Ca3Rh4Ge13 (Pm-3n): theory against experiment

Band gap: calculated: r²SCAN 0.00 eV | experiment: 0 eV (Pr3Rh2Sn13 type, cP40, a metal, no gap)